{"compound": "tetragonal Hf2Ge", "space_group": "I4/mcm, no. 140", "method": "Ziman's formula (on r²SCAN's electron-phonon coupling, with PBEsol's spin-orbit correction)", "(1/ρ)(dρ/dT) of the phonon-limited resistivity at 300 K in r2SCAN with any SOC correction [% per K]": 0.355}
{"compound": "monoclinic HgSnS3", "space_group": "P21/m, no. 11", "method": "r²SCAN+rVV10", "formation enthalpy [eV atom⁻¹]": -0.37}
{"compound": "brownmillerite Ca2Al2O5", "method": "r2SCAN meta-GGA", "low-frequency dielectric constant": 11.5}
{"compound": "monoclinic ordered NiGe0.75Si0.25", "space_group": "P21/m, no. 11", "method": "r²SCAN, from the optical spectrum", "intraband plasma energy ħω_p [eV]": 5.12}
{"compound": "rhombohedral Y2CuSe", "space_group": "R-3m, no. 166", "method": "r²SCAN+rVV10", "formation enthalpy [eV atom⁻¹]": -1.07}
{"compound": "tetragonal Hf2N(101) surface", "space_group": "P42/mnm, no. 136", "method": "r2SCAN meta-GGA", "surface formation energy [J m-2]": 2.56}
{"compound": "Sn5SbTe4", "space_group": "I4/mmm", "system": "(112) surface", "method": "r2SCAN meta-GGA", "surface formation energy [J m-2]": 0.23}
{"compound": "orthorhombic CaPbTi2O6", "space_group": "Amm2, no. 38", "method": "HSE06 hybrid DFT", "calculated Eg^dir [eV]": 3.71, "calculated band gap including spin-orbit coupling [eV]": 3.69}